Computed values

r²SCAN run on AuAsTe [#2], neutral interstitial H (H_i), supercell size: 30 atoms finished: density of states within about 0.4 eV of the Fermi energy = 0.311 states/eV per atom
HSE run on K2SbBr5 [#5], (100) surface, film 11.8 angstroms in thickness (remark: doubtful: it includes the strain energy of another functional's geometry) finished: surface formation energy = 0.14 J m-2
HSE run on Mo2Ir5Pt [Amm2] finished: density of states within about 0.4 eV of the Fermi energy = 0.553 states/eV per atom
GGA-PBEsol run on Ta2Mo3S10, neutral S vacancy (V_S) (site 1 of 5) in a sheet, supercell size: 30 atoms (remark: doubtful: it relaxed to a cell whose proportions differ from the given one's by over 8%) finished: electron work function = 5.75 eV
HSE12 run on MgS [#136], (001) surface, film 10.2 angstroms in thickness finished: calculated band gap = 4.53 eV
GGA-PBEsol run on CrMnNi6 [#123] finished: density of states within about 0.4 eV of the Fermi energy = 1.133 states/eV per atom, DOS spin polarization near EF = 41.37 %, maximum local spin moment = 3.204 μB
SOGGA run on CuBSTe [#24] finished: formation energy from the elements = -0.06 eV/atom
GGA-PBEsol run on Ti2RuB2 [#127], (100) surface, film 11.6 angstroms in thickness finished: density of states within about 0.2 eV of the Fermi energy = 0.611 states/eV per atom
r²SCAN run on Nb11Mo [#65], (010) surface, film 6.9 angstroms in thickness finished: mean nearest-neighbor separation = 2.788 angstrom, z_max − z_min of the slab's atomic positions = 4.591 angstrom, smallest interatomic separation = 2.760 angstrom
MACE-MPA-0 (machine-learned potential) run on Cr2Co3Ni3 [#47], Mn dopant on a Ni site (Mn_Ni) (next to 6 Co, 4 Cr and 2 Ni), substituted fraction x = 1/12 finished: energy of substitution = 0.01 eV
GGA-PBEsol run on YB [#63], neutral B vacancy (V_B), supercell size: 36 atoms finished: density of states within about 0.4 eV of the Fermi energy = 0.669 states/eV per atom
MACE-MPA-0 (machine-learned potential) run on CsKNa2Se2 [P21/m] finished: volume = 32.3 Å³ per atom
GGA-PBEsol run on Na4AlGaF10 [#12] (remark: doubtful: it relaxed to a cell whose proportions differ from the given one's by over 8%) finished: volume = 12.7 Å³ per atom
r²SCAN run on ZrW2MoN2 [P4mm], (110) surface, 6.4 Å film finished: mean nearest-neighbor separation = 2.153 angstrom, z_max − z_min of the slab's atomic positions = 4.726 angstrom, smallest interatomic separation = 1.990 angstrom
WC run on HfRuPdGa [#119], (100) surface, film 10.5 angstroms in thickness (remark: doubtful: it includes the strain energy of another functional's geometry) finished: surface formation energy = 2.11 J m-2
GGA-PBEsol run on Pd3AgCu2 [#164] finished: density of states within about 0.2 eV of the Fermi energy = 0.486 states/eV per atom, Hill-averaged shear modulus GH = 63.84 GPa, aggregate Young's modulus Y (VRH) = 170.9 GPa, C11 = 285.1 GPa, C12 = 124.5 GPa, C13 = 118.5 GPa
rVV10 run on CaCo2BP [I4mm], (100) surface, 7.2 Å film finished: density of states within about 0.2 eV of the Fermi energy = 0.536 states/eV per atom
r²SCAN-L run on Cu4Al4TeSe3S4 [#1] (remark: doubtful: it includes the strain energy of another functional's geometry) finished: formation energy from the elements = -0.77 eV/atom
GGA-PBEsol run on Ba3SrNb2O9 [#164], Pt dopant on a Nb site (Pt_Nb), substituted fraction x = 1/4 finished: energy of substitution = 8.46 eV
r²SCAN run on SnGeSiO6 [#149], (11-20) surface, film 4.8 angstroms in thickness finished: calculated band gap = 2.21 eV
vdW-DF-C09 run on Ti2Pt2In [P4/mbm], (100) surface, 11.0 Å film finished: density of states within about 0.2 eV of the Fermi energy = 1.020 states/eV per atom
GGA-PBEsol run on MnCu3Al4 [#123], (110) surface, film 6.2 angstroms in thickness finished: electron work function = 4.64 eV
HSE run on GdSnO [P4/nmm] (remark: doubtful) finished: density of states within about 0.4 eV of the Fermi energy = 0.188 states/eV per atom
r²SCAN run on Ti2VC2 [#12], (001) surface, film 5.5 angstroms in thickness finished: electron work function = 2.95 eV